DFT-r2SCAN gives Ag3CrO4F (P-43m) (remark: without LO-TO splitting) a highest phonon wavenumber at q = 0 (without LO–TO splitting) of 865 cm^-1. r²SCAN+rVV10 predicts that Ra2H2Te (I4/mmm, no. 139) (remark: without LO-TO splitting) has a highest phonon wavenumber at q = 0 (without LO–TO splitting) of 795 cm^-1. r²SCAN+rVV10 predicts that Cu2CsICl2 (P2_1/m, no. 11) (remark: without LO-TO splitting) has a highest phonon wavenumber at q = 0 (without LO–TO splitting) of 242 cm^-1. DFT-r2SCAN gives HfOSe (P2_13, no. 198) (remark: without LO-TO splitting) a highest phonon wavenumber at q = 0 (without LO–TO splitting) of 537 cm^-1.